ordered HfS₁.₂Se₀.₈ (space group P3̄m1), P-3m1 order with 40% unlike pairs by PBE+D3(BJ) → calculated minimum direct energy gap 1.269 eV